First-principles data

According to PBEsol, YCdAl [P6_3/mmc, No. 194] has a formation energy of -0.42 eV/atom.
According to r²SCAN, TiNi5Cu2 [I4/mmm, No. 139] ((001) in-plane biaxial strain of +1.6%) has a volume of 11.2 Å³/atom.
At the HSE06 level, Zr6CrSb2 [P-62m, No. 189] (ε_[1-100] = -1%, uniaxial) shows a calculated band gap of 0.00 eV.
At the MACE-MPA-0 (machine-learned potential) level, Fe5PdNi6 [Cmmm, No. 65] (ε_[100] = -3%, uniaxial) shows a volume of 11.7 Å³/atom.
According to LDA, Sr3TiSnO7 [I4mm, No. 107] has a calculated smallest direct gap of 2.224 eV.
At the r²SCAN level, FeCo3 [P-6m2, No. 187] shows a volume of 11.0 Å³/atom.
According to PBEsol+SOC, Mn2Cu9Sb [P4/mmm] (at 4.5 GPa) has a density of states within about 0.4 eV of the Fermi level of 0.543 states/eV per atom, a largest spin moment on one atom of 3.589 μB and a largest orbital moment on one atom, in size of 0.012 μB.
According to r²SCAN, CoNiAg2 [P-6m2, No. 187] has a density of 9.778 g/cm³, a mean distance to the nearest neighbour of 2.692 Å, a lattice constant a of 2.692 Å, a lattice constant c of 18.04 Å and a mean distance from the Ag site to its 12 nearest neighbours of 2.716 Å.